DFT results

Within r²SCANh, marcasite NaO₂ is found to have a net magnetic moment μ of 0.00 μB/atom.
Ni₂Ga₂O₅ (Cmcm) was studied in r²SCAN+U, where its net magnetic moment μ equals 0.00 μB/atom.
Within r2SCAN, BaN₂ (I4/mmm) is found to have a net magnetic moment μ of 0.00 μB/atom.
RbCaScS3 (P21/m) was studied in r²SCAN+rVV10, where its net magnetic moment μ equals 0.00 μB/atom.
Within r2SCAN, CoTcO₃ (R3̄) is found to have a net magnetic moment μ of 0.00 μB/atom.
Within r²SCAN+rVV10, ScS₂ (P4₂/nmc) is found to have a net magnetic moment μ of 0.00 μB/atom.
MgSiTeO5 (Cmcm) was studied in r²SCAN+rVV10, where its net magnetic moment μ equals 0.00 μB/atom.
Within r2SCAN, Ni₂Be₁₁ (I4̄3m) is found to have a net magnetic moment μ of 0.00 μB/atom.
W2B (I4/mcm) was studied in r2SCAN, where its net magnetic moment μ equals 0.00 μB/atom.
Within r2SCAN, KLi₃ThO₄ (P2₁/m) is found to have a net magnetic moment μ of 0.00 μB/atom.
La₅Ni₂As (P2₁2₁2₁) was studied in r2SCAN, where its net magnetic moment μ equals 0.00 μB/atom.
Within HSE06, fresnoite (Ba₂TiSi₂O₈) is found to have a net magnetic moment μ of 0.00 μB/atom.
Within r2SCAN, scheelite-type YAsO₄ is found to have a net magnetic moment μ of 0.00 μB/atom.
Ba₂SrAl₂N₄ (P1̄) was studied in r2SCAN, where its net magnetic moment μ equals 0.00 μB/atom.
BaMgB₈ (P4mm) was studied in r2SCAN, where its net magnetic moment μ equals 0.00 μB/atom.
Within r²SCAN+rVV10, Zn₃HfS₅ (Pmma) is found to have a net magnetic moment μ of 0.00 μB/atom.
alpha-NaAlO₂ was studied in r²SCAN+U, where its net magnetic moment μ equals 0.00 μB/atom.
FeCoRhSbAs₄ (Cc) was studied in r²SCAN+rVV10, where its net magnetic moment μ equals 0.00 μB/atom.
LaCu₃AlReTc₂O₁₂ (P1̄) was studied in r²SCAN+U, where its net magnetic moment μ equals 0.00 μB/atom.
Within HSE06, CsNbN₂ (Fd3̄m) is found to have a net magnetic moment μ of 0.00 μB/atom.
Within r2SCAN, Sr₅As₂S₂ (Cmcm) is found to have a net magnetic moment μ of 0.00 μB/atom.
K₃CoFe₃O₈ (P1) was studied in HSE06, where its net magnetic moment μ equals 0.00 μB/atom.
Within r2SCAN, Ba₃RhSe₅ (P4/mbm) is found to have a net magnetic moment μ of 0.00 μB/atom.
InHfSbS₅ (P2₁/m) was studied in r²SCAN+rVV10, where its net magnetic moment μ equals 0.00 μB/atom.